{"compound": "amorphous gallium zinc oxide with an atomic Ga:Zn ratio of 1:5", "system": "Zn atom (bonded to 4 O; 3.09 Å from the defect) at interstitial H (charge -1; as H on metal; nearest metals Zn at 1.6 Å, Zn at 1.7 Å, Zn at 2.8 Å, Zn at 3.1 Å and Zn at 3.2 Å)", "method": "HSE06 on r2SCAN geometries", "remark": "such values missed their lab check; a learned potential made the glass; usually not the lowest form at this charge; includes a lasting rearrangement of the glass", "⁶⁷Zn NQCC (C_Q) [MHz]": 22.6}
{"compound": "amorphous indium zinc oxide with an atomic In:Zn ratio of 1:2", "system": "Zn atom (bonded to 4 O; 3.77 Å from the defect) at interstitial H (charge -1; as H on metal; nearest metals Zn at 1.6 Å, In at 2.2 Å, Zn at 2.4 Å, In at 3.1 Å and Zn at 3.1 Å)", "method": "HSE06 on r2SCAN geometries", "remark": "such values missed their lab check; a learned potential made the glass; usually not the lowest form at this charge; the sign means little, as η is near 1", "⁶⁷Zn NQCC (C_Q) [MHz]": 9.2}
{"compound": "amorphous In-Zn oxide (In:Zn = 1:5)", "system": "Zn atom (bonded to 4 O; 3.89 Å from the defect) at an O vacancy (charge 0; the missing O was bonded to 4 Zn; nearest metals Zn at 1.6 Å, Zn at 1.7 Å, Zn at 1.8 Å, Zn at 2.0 Å and Zn at 3.4 Å)", "method": "LAK on r2SCAN geometries", "remark": "such values missed their lab check; a learned potential made the glass", "⁶⁷Zn NQCC (C_Q) [MHz]": 16.4}
{"compound": "amorphous gallium zinc oxide with an atomic Ga:Zn ratio of 1:2", "system": "Zn atom (bonded to 4 O at 1.91 to 2.13 Å), melt-quench model no. 7, without defects", "method": "HSE06 on r2SCAN geometries", "remark": "such values missed their lab check; a learned potential made the glass", "⁶⁷Zn NQCC (C_Q) [MHz]": 18.4}